{"formula": "homogeneous gas-phase abstraction Al(CH3CH(CH3)O)(CH3)2 + Cl ⟶ Al(CH3CH(CH2)O)(CH3)2 + HCl", "xc": "ωB97X-D3(BJ)", "Hirshfeld stockholder charge on the first product's aluminum atom [e]": 0.60, "Cl-H bond length in the second product (bond formed by the reaction) [Å]": 1.28, "Mayer's bond order for the new chlorine-hydrogen bond in the second-listed product": 0.99, "q_Hirshfeld(Cl) in product 2 [e]": -0.13}